First-principles data

Ti<sub>3</sub>NbPd<sub>8</sub> (space group C2/m, #12)
functional: DFT-PBEsol
B<sub>0</sub>: 153 GPa

SrNiZnGa (space group R3m, #160), same cell size and shape as SrAgZnGa
functional: DFT-HSE06
remark: without LO-TO splitting
top zone-centre optical mode: 162 cm^-1

CsTl<sub>2</sub>InCl<sub>6</sub> (space group R3, #146)
functional: DFT (LDA)
B<sub>0</sub>: 14 GPa

PbSiC (space group Imm2, #44)
functional: DFT-HSE06
density of states within about 0.2 eV of the Fermi energy: 0.152 states/eV per atom